Calculated properties

| formula | space group | system | method | remark | result |
|---|---|---|---|---|---|
| ordered Mg₀.₅Hg₀.₅Te | I-42d, No. 122 | silver atom occupying a magnesium lattice site, 10% Ag | DFT-r2SCAN | - | a 6.501 angstrom; cell parameter along the c axis 13.05 angstrom; average bond length at the dopant site (4 nearest neighbors) 2.769 angstrom; atomic volume change ΔΩ/Ω_0 -0.347 % |
| stannite Cu₂CdSnSe₄ | - | beryllium atom occupying a copper lattice site, 1 in 10 | optPBE-vdW | doubtful: it includes the strain energy of another functional's geometry | energy of substitution -0.49 eV |
| Cd3Hg3S4Te2 | P3m1 | As substituting for Te (site 1 of 2), 1 in 6 | DFT-PBEsol | doubtful | total magnetic moment per cell 0.106 μ_B; maximum spin magnetic moment on a single atom 0.021 μ_B |
| Ni₃O₈ | R-3, No. 148 | sulfur atom occupying an oxygen lattice site (4-fold site), 1 in 24 | DFT-r2SCAN | not the ground state | N(E) within ~0.4 eV of E_F 0.281 states/eV per atom; spin polarisation in the vicinity of the Fermi level 88.02 %; total magnetic moment per cell 12 μ_B; maximum spin magnetic moment on a single atom 1.396 μ_B |